Q: What does N12 give for the neutral Si self-interstitial in Ba5Ga5Si [P-6m2, #187] (33-atom supercell)?
A: The mean density of states in a window of roughly ±0.4 eV centred on E_F is 0.461 states/eV per atom.

Task: estimate the rMS-RPBEl result for O-site S in WTlOBr4 [P-1, #2] (site fraction 1/4).
Answer: mean density of states in a window of roughly ±0.4 eV centred on E_F 0.476 states/eV per atom

Q: What does BEEF-vdW give for B substituting for C (next to 2 W) in YWC2 [Pnma] (1 in 16)?
A: The mean density of states in a window of roughly ±0.4 eV centred on E_F is 0.331 states/eV per atom.

Q: What does GGA-PBEsol give for Pd-site Ag in Fe3Pd4Ni [C2/m, #12] (site fraction 1/16)?
A: The mean density of states in a window of roughly ±0.4 eV centred on E_F is 0.861 states/eV per atom, the spin polarization around the Fermi energy is -59.63 %, the total spin moment m_s of the cell is 43.56 μ_B and the largest atomic spin magnetic moment is 3.164 μ_B.

Task: estimate the HISS result for a neutral Si vacancy defect (next to 1 Fe, 6 Mn and 6 Si) in Mn3FeSi4 [R3, #146] (32-atom supercell).
Answer: mean density of states in a window of roughly ±0.4 eV centred on E_F 0.262 states/eV per atom, spin polarization around the Fermi energy -21.96 %, total spin moment m_s of the cell 41.01 μ_B and largest atomic spin magnetic moment 3.387 μ_B

Task: estimate the TM result for Pd-site Zr in FeSi-type PdAl (site fraction 1/16).
Answer: mean density of states in a window of roughly ±0.4 eV centred on E_F 0.279 states/eV per atom

Task: estimate the HSE result for neutral Ir on the In site in Ir7In [Fm-3m, #225] (32-atom supercell).
Answer: mean density of states in a window of roughly ±0.4 eV centred on E_F 0.565 states/eV per atom

Q: What does GGA-PBEsol give for As-site Ge in In2PAs [P4/mmm, #123] (site fraction 1/8)?
A: The mean density of states in a window of roughly ±0.4 eV centred on E_F is 0.517 states/eV per atom.

Q: What does mBEEF give for a neutral W vacancy defect in TiW2 [Fd-3m, #227] (24-atom supercell)?
A: The mean density of states in a window of roughly ±0.4 eV centred on E_F is 0.778 states/eV per atom.

Task: estimate the r2SCAN+SOC result for Mo-site W in Ti4MoC4N [R-3m, #166] (site fraction 1/4).
Answer: mean density of states in a window of roughly ±0.4 eV centred on E_F 0.318 states/eV per atom

Task: estimate the GGA-PBEsol result for Zr7TiCo4 [P1, #1] (middle one of the dopant pairs).
Answer: mean density of states in a window of roughly ±0.4 eV centred on E_F 1.195 states/eV per atom and binding energy E_b of the defect pair (negative for attraction) -0.035 eV

Q: What does DFT-LDA give for a neutral As vacancy defect (5-fold site) in MoAs2 [Cmc21, #36] (36-atom supercell)?
A: The mean density of states in a window of roughly ±0.4 eV centred on E_F is 0.499 states/eV per atom.

Task: estimate the GGA-PBEsol result for a neutral Mg vacancy defect (8-fold site) in Mg3ZrCu4 [R-3m, #166] (32-atom supercell).
Answer: mean density of states in a window of roughly ±0.4 eV centred on E_F 0.484 states/eV per atom

Task: estimate the DFT-LDA result for ScTiNi6 [P4/mmm, #123].
Answer: mean density of states in a window of roughly ±0.4 eV centred on E_F 0.834 states/eV per atom

Task: estimate the GGA-PBEsol result for Mo substituting for Au in A15 V3Au [Pm-3n] (1 in 8).
Answer: mean density of states in a window of roughly ±0.4 eV centred on E_F 1.276 states/eV per atom

Task: estimate the r²SCAN result for Hf2Co6B [P4/mmm].
Answer: mean density of states in a window of roughly ±0.4 eV centred on E_F 0.503 states/eV per atom, spin polarization around the Fermi energy -69.63 % and largest atomic spin magnetic moment 0.892 μ_B